formula; symmetry; case; functional; remark; result
Zn-O bond-breaking reaction between HF and Zn(OH)(H2O)2-OIn(OH)2(H2O) in water (model cluster for oxides of In, Ga, Zn or Sn, including IGZO and ITO); -; 3 additional explicit water molecules, 1 M etchant, pathway in which the metal first binds the incoming group; PBE0-D3(BJ)/SMD//B3LYP-D4; "this method missed its lab check; the change with temperature is unreliable; the metal has fewer neighbors than in many solids, so may react far more easily than its film; the metal may hold too few waters; ωB97M-V's barriers on metals are below measured ones; forms with a further bridge, which can be much lower, were left out"; log10 of the Eyring rate per bond in s⁻¹ (80 °C, 1 mol/L of etchant) 6.8
reaction Ru(EtCp)2* → Ru(EtCp)* + (EtCp)* on Al-terminated RuAl(100) precovered with 13.6 H per nm²; -; periodic surface cell of 1.61 square nanometres; harmonic transition-state theory on rev-vdW-DF2; "this method missed its lab check on clean surfaces' barriers; any barrier to entering the layer is left out; DFT didn't follow the whole path; may be too fast, as any rise to the separated fragments isn't counted"; log10 of the reaction probability per collision from the gas (300 °C, if the layer doesn't block it) -2.7
alpha-Al2O3; R-3c; Cl on O's site next to Si on Al's site, charge -1, spin 1/2, about C1 symmetry, nucleus: O with 4 Al at 1.87 to 1.98 Å, 2.72 Å from the atom with the most spin; r²SCAN on HSE06 geometries; in a test radical the isotropic part was over 25% off the all-electron value; "isotropic ¹⁷O hyperfine coupling a -23.2 MHz; axial ¹⁷O hyperfine coupling b (A∥ = a + 2b) -2.85 MHz"
P-on-Si substitutional center near the interface of SiO2 with the polar basal planes of 4H-SiC; -; 1.4 Å from the SiO2/4H-SiC(000-1) interface (C face, interface 2), on the SiC side, site bonded to 4 C; HSE06; one site in one model; "net spin moment (charge state -1) 0.00 μB; length of the P atom's shortest bond, to C (charge state -1) 1.849 Å; intrinsic atomic orbital (IAO) charge of the P atom (charge state -1) 0.62 e"
zinc-blende InAs; F-43m; Sn_As, q = +1, S = 2/2, without phonon–carrier scattering, n_def = 1×10²⁰ cm⁻³; PBEsol (partly with r²SCAN force constants) + T-matrix and Boltzmann transport; "the same calculation in r2SCAN missed its lab check on dopants that give free carriers; the defect's scattering is probably a little low; leaves out scattering by the defect's spin or reorientation; rough, as its electronic state depends on the k-points; the host's gap nearly or wholly closes in this functional"; "lattice thermal conductivity at 300 K (free paths limited by boundaries to 20 nm) 2.32 W/(m K); lattice thermal conductivity at 300 K (free paths limited by boundaries to 100 nm) 4.17 W/(m K); lattice thermal conductivity at 300 K (free paths limited by boundaries to 1000 nm) 7.22 W/(m K)"
reaction Ti(CH3)2Cp2* → Ti(cyclo[CCHCHCHCH])(CH3)2(Cp)* + H* on N/Ti-terminated TiN(100); -; -; rev-vdW-DF2; -; "C-H distance in the transition state (breaking bond) 1.43 Å; magnitude of the transition state's imaginary frequency (rigid slab) 1184 cm-1; net Bader charge on the adsorbate in the transition state -0.34 e; zero-point correction to the forward barrier -0.14 eV"
β-Si3N4(0001) surface terminated with 6.0 NH2 and 6.0 NH per nm²; -; band of the symmetric Si-N stretch of N bonded to Hf and two Si (one mode per cell) at the reacting site after the step N-HfCl(NH2)2* + NH3 → N-Hf(NH2)3* + HCl (earlier: HfCl4 binds at N-H and loses Cl as HCl, then NH3 replaces the grafted group's Cl with NH2, releasing HCl (twice)), slab model with a cell area of 1.5 nm²; r²SCAN+rVV10; the product may have lower forms; "mean length of the stretching bonds 1.694 Å; Cartesian force constant between the bond's two atoms (along the bond) 20.9 eV/Å²"
single W adatom on the Cu_0.75Ir_0.25 top layer of Cu(100); -; -; r²SCAN+rVV10; "this method missed its lab check on metal adatoms; a lower site may have been missed; probably depends on the cell's size; the added element's arrangement is assumed; one such structure, met by chance"; adsorption energy from the free atom, once it has entered or rearranged the surface -7.154 eV
wurtzite GaN; P63mc; F_i–Ca_Ga center, charge -2, Cs symmetry, atom: the defect's F, with 2 Ga, 1 Ca and 4 N as neighbours; r2SCAN; further local modes may be missing; "single-atom (Einstein) wavenumber (stiffest axis, with all other atoms held) 504 cm-1; single-atom (Einstein) wavenumber (middle axis, with all other atoms held) 442 cm-1; single-atom (Einstein) wavenumber (softest axis, with all other atoms held) 389 cm-1"
cubic Y2O3; -; V_Y–N_O center, charge -1, spin 1/2, on the Y site with 6 O at a mean 2.28 Å, about C1 symmetry, nucleus: Y with 5 O at 2.14 to 2.29 Å, 3.48 Å from the atom with the most spin; HSE06; "this charge is never the stable one; the isotropic part lacks core polarization"; "principal ⁸⁹Y hyperfine value (smallest in size) 0.02 MHz; principal ⁸⁹Y hyperfine value (middle in size) 0.04 MHz; principal ⁸⁹Y hyperfine value (largest in size) -0.86 MHz"
a bilayer of GaSe-type Ga2SeTe (Se-Ga-Ga-Te from the bottom) on ZrSe2 midway between AbC AbbA and AbC BccB stacking; -; sites lettered from the bottom, anions in capitals, strained to a common lattice; rev-vdW-DF2; "not checked against measurements; rough, as the gap is nearly or fully closed"; electrostatic potential step (vacuum above minus below) 399.4 mV
amorphous In-Ga-Zn oxide (In:Ga:Zn = 1:4:1); -; O atom (bonded to 1 In and 2 Ga at 1.85 to 2.09 Å), defect-free, quenched sample 3; LAK on r²SCAN geometries; "such values missed their lab check; a learned potential made the glass"; quadrupole coupling C_Q of ¹⁷O 5.17 MHz
rock-salt PbSe; Fm-3m; interstitial Mo, in the growth that favours it most, with chemical potentials relative to the elements of 0 eV for Mo; r²SCAN+rVV10 with HSE06 band edges; "a lower state may be missing; not checked against measurements"; "formation energy with Fermi level at valence band top (charge +6) 2.02 eV; formation energy with Fermi level at valence band top (charge +5) 1.65 eV; formation energy with Fermi level at valence band top (charge +4) 1.41 eV; formation energy with Fermi level at valence band top (charge +3) 1.76 eV; formation energy with Fermi level at valence band top (charge +2) 2.22 eV; formation energy with Fermi level in mid gap 2.84 eV"
atomic Rh adsorbed on Rh(100); -; -; rev-vdW-DF2; -; "net Bader charge on the adsorbate -0.02 e; work function change on adsorption (one adsorbate per 1.16 nm²) -0.25 eV; highest harmonic wavenumber of the adsorbate 177 cm-1"
(101) surface of α-cristobalite SiO2 with 4.9 Q³ silanols per nm²; -; "reaction O-WCl5* + H2O → O-WCl4(OH)* + HCl (co-reactant's ligand exchange; following O-H* + WCl6 → O-WCl5* + HCl; the grafted W is bonded to one O of the surface), computational cell spanning 1.63 nm^2"; rev-vdW-DF2//r²SCAN+rVV10; not checked against measurements; "adsorption energy before reaction (negative if bound) -0.72 eV; reaction energy (from the separated reactants to the separated products) -0.14 eV; reaction energy (from the separated reactants to the separated products, at the best site found) -0.21 eV; reaction energy (from the separated reactants to the adsorbed products, before desorption) -0.48 eV; desorption energy of the gaseous product 0.34 eV"
ordered Hf0.5Zr0.5O2; Pc; La_Hf–Al_Zr center, polar orthorhombic phase, Hf and Zr in alternate (001) planes, charge -1, spin 1/2, about C1 symmetry, nucleus: Hf with 7 O at 2.05 to 2.27 Å, 2.11 Å from the atom with the most spin; HSE06; "this charge is never the stable one; the isotropic part lacks core polarization"; "principal ¹⁷⁷Hf hyperfine value (smallest in size) -22.8 MHz; principal ¹⁷⁷Hf hyperfine value (middle in size) -23.7 MHz; principal ¹⁷⁷Hf hyperfine value (largest in size) -24.6 MHz"
aqueous cleavage of the Si-O bond of Si(CH3)3-OSi(OH)3 (a cluster model of a silylated oxide or low-k film) by two HF; -; reactants plus 3 explicit H2O, preformed etchant complex conc. 1 M, direct non-adduct route; ωB97M-V/SMD//B3LYP-D4; this method missed its lab check; Gibbs energy of the reactant complex relative to the separated reactants (25 °C) 20.6 kJ/mol
Ta; Im-3m; Ge migration by the vacancy mechanism, path: the lowest for long-range travel, on Ta's site, paired with a vacancy of Ta; PBEsol; this method missed its lab check; "migration barrier at a hydrostatic volume change of -1.5% 0.833 eV; migration barrier at a hydrostatic volume change of +1.5% 0.816 eV; migration barrier at -2% biaxial strain in the (110) plane in the most favourable orientation 0.746 eV; migration barrier at +2% biaxial strain in the (110) plane in the most favourable orientation 0.711 eV; migration barrier at -1% strain under uniaxial stress along [100] in the most favourable orientation 0.826 eV; migration barrier at +1% strain under uniaxial stress along [100] in the most favourable orientation 0.827 eV"
amorphous indium zinc oxide with an atomic In:Zn ratio of 1:5; -; "Zn atom (bonded to 4 O; 3.10 Å from the defect) at interstitial H (charge -1; as a hydroxyl; nearest metals Zn at 2.4 Å, Zn at 2.5 Å, Zn at 2.7 Å, Zn at 2.8 Å and Zn at 2.8 Å)"; LAK on r²SCAN geometries; "such values missed their lab check; a learned potential made the glass; it may ionize in a larger cell; metals trap two of the electrons, and in HSE06 such forms are almost never as stable as charge +1"; quadrupole coupling C_Q of ⁶⁷Zn 20.4 MHz
a single Pt adatom on bare rutile TiO2(110); -; unreacted with the surface; rev-vdW-DF2; "the same calculation in r2SCAN+rVV10 missed its lab check; the program warned about an electronic state; depends on the slab's thickness"; binding energy against the free atom (positive if bound) 2.53 eV
o-HfO2; Pca21; Ta_Hf–Al_Hf center, lowest-energy configuration for each charge state; r2SCAN; "the supercell may bias an open shell's anisotropy; not checked against measurements"; "lowest principal value of the elastic dipole (positive if it expands the crystal) (charge +1, Fermi level at the valence band top) -12.6 eV; middle principal value of the elastic dipole (positive if it expands the crystal) (charge +1, Fermi level at the valence band top) -9.7 eV; highest principal value of the elastic dipole (positive if it expands the crystal) (charge +1, Fermi level at the valence band top) -2.8 eV"
gaseous CH3CH2NCH2; -; 10 Pa in N2 diluent (100 Pa); unimolecular rate theory on CCSD(T)//PBE0-D3(BJ); "the same calculation in ωB97M-V missed its lab check on main-group rates; faster routes may be missing"; "log10 of an upper bound on the total one-step unimolecular decomposition rate in s⁻¹ (100 °C) -23.0; log10 of an upper bound on the total one-step unimolecular decomposition rate in s⁻¹ (200 °C) -14.2; log10 of an upper bound on the total one-step unimolecular decomposition rate in s⁻¹ (300 °C) -8.6; log10 of an upper bound on the total one-step unimolecular decomposition rate in s⁻¹ (400 °C) -4.9; temperature at which an upper bound on the total one-step unimolecular decomposition rate reaches 0.01 s⁻¹ 510 °C"
wz-ZnO with Si and compensating vacancies on 2.08% and 2.08% of the cation lattice sites, respectively; -; 0 GPa, one Zn46SiO48 quasirandom supercell, spatially uniform +P to −P switching through P6_3/mmc; r²SCAN+rVV10; not checked against measurements; "switching barrier 99.3 meV per formula unit; energy of the reversed state relative to the start, with the dopants left in place 0.0 meV per formula unit; spontaneous polarization (half the charge switched along c) 85.4 μC/cm²"
4H-SiC; P63mc; F on C's site next to Sc on Si's site, 4H polytype, charge +1, spin 1/2, on the hexagonal site of C and the quasi-cubic site of Si, about Cs symmetry, nucleus: C with 4 Si at 1.87 to 1.89 Å, 4.57 Å from the atom with the most spin; r²SCAN on HSE06 geometries; -; net spin on the atom (in its Voronoi cell) 0.020 electrons